Formula & Symmetry & Method & Result \\
\hline
barium cobalt ruthenium oxide BaCoRuO$_{6}$ & P312, #149 & r2SCAN+U & Neel temperature 23 K; mean field temperature 30 K; Curie Weiss temperature 5.7 K; magnon bandwidth 19 meV; fastest magnon speed 5.4 km/s \\
BeSeO4·4H2O & Cmce & r2SCAN+SOC & valence spin splitting 0.00 meV; valence spin splitting coefficient α 0.00 eV Å; conduction spin splitting 0.00 meV; conduction spin splitting coefficient α 0.00 eV Å \\